| crystal | space group | system | functional | remark | result |
|---|---|---|---|---|---|
| MgGeAs2 | I-42d | -1.2% biaxial strain parallel to (100) | DFT-PBEsol | - | hole conductivity effective mass (directional harmonic mean) 0.138 m₀; strain energy E_s 1.763 meV atom⁻¹; average of the two in-plane principal stresses (tension taken as positive) -0.937 GPa |
| LiBa2CuSb2 | P-6m2 | - | DFT-HSE06 | - | calculated energy band gap 0.86 eV |
| ordered Cs0.5K1.5S | P-4m2 | - | DFT-PBEsol | without LO-TO splitting | highest-frequency Γ mode without LO–TO splitting 183 cm-1 |
| AgZnGaS3 | Cm | +2% biaxial strain in (001), no Poisson relaxation | PET-OMAD-S (machine-learned potential) | - | strain energy E_s 7.467 meV atom⁻¹; average of the two in-plane principal stresses (tension taken as positive) 2.809 GPa |
| C14H24CoN2O15As4 | C2/c | - | rVV10 | without LO-TO splitting | highest-frequency Γ mode without LO–TO splitting 3379 cm-1 |
| C22H24S2 | P-1 | - | GAM | doubtful | hole conductivity effective mass (directional harmonic mean) 4.582 m₀ |
| C9H8ClNO3 | P-1 | - | HSE06+D3 | doubtful | hole conductivity effective mass (directional harmonic mean) 6.313 m₀ |
| Pb4CdSe2Te3 | R3m | at the lattice parameters of Hg4CdSe2Te3 | DFT-r2SCAN | - | hole conductivity effective mass (directional harmonic mean) 0.604 m₀ |
| Ta2O5 | C2/m | -0.75% biaxial strain parallel to (010) | DFT-HSE06 | - | conduction-band effective mass 0.70 m₀ |
| PbGeAs2 | I-42d | - | LAK | doubtful: it relaxed to a cell whose proportions differ from the given one's by over 8% | atomic volume 29.4 Å³/atom |
| Pd3Te8 | R-3 | at 8 GPa | DFT-r2SCAN | - | volumetric change -8.979 % |
| Nb2MoO8 | Cmm2 | - | WC | - | heat of formation -2.47 eV atom⁻¹ |